Computed values

Calculations on tricarbonyl(trimethylenemethane)ruthenium adsorbed on a full inhibitor layer of benzaldehyde (bound by benzaldehyde → benzaldehyde*; 2.2 per nm²), less one molecule per cell, on pristine (100) surface of TiN (1.78 nm² supercell) with r2SCAN+rVV10 yield a minimum interatomic distance between O of the adsorbed molecule and Ti of the substrate surface of 2.34 angstrom, a precursor Ru height above the top non-hydrogen atom of the undisturbed layer of 0.4 angstrom and a net charge of the adsorbed molecule by Bader charge analysis of -0.09 e.